Computed values

an isolated pair of neutral Y and Pd atoms, lowest electronic state found, spin-unrestricted
functional: scalar-relativistic r2SCAN
expectation value of the total spin-squared operator S² at r = 0.3 Å: 3.75
expectation value of the total spin-squared operator S² at r = 0.35 Å: 0.75
expectation value of the total spin-squared operator S² at r = 0.4 Å: 1.29
expectation value of the total spin-squared operator S² at r = 0.45 Å: 3.80
expectation value of the total spin-squared operator S² at r = 0.5 Å: 0.76
expectation value of the total spin-squared operator S² at r = 0.6 Å: 3.76

isolated Al⁰–Nb⁰ atom pair, lowest electronic state found, spin-unrestricted
functional: scalar-relativistic r2SCAN
expectation value of the total spin-squared operator S² at r = 1.8 Å: 2.05
expectation value of the total spin-squared operator S² at r = 2 Å: 12.01
expectation value of the total spin-squared operator S² at r = 2.2 Å: 12.01
expectation value of the total spin-squared operator S² at r = 2.4 Å: 12.01

isolated P⁰–Te⁰ atom pair, lowest electronic state found, spin-unrestricted
functional: scalar-relativistic r2SCAN
expectation value of the total spin-squared operator S² at r = 1.2 Å: 0.76
expectation value of the total spin-squared operator S² at r = 1.3 Å: 0.76
expectation value of the total spin-squared operator S² at r = 1.4 Å: 0.76
expectation value of the total spin-squared operator S² at r = 1.5 Å: 0.76
expectation value of the total spin-squared operator S² at r = 1.6 Å: 0.76
expectation value of the total spin-squared operator S² at r = 1.8 Å: 0.76

isolated Ge⁰–Mo⁰ atom pair, lowest electronic state found, spin-unrestricted
functional: scalar-relativistic r2SCAN
expectation value of the total spin-squared operator S² at r = 2.2 Å: 6.60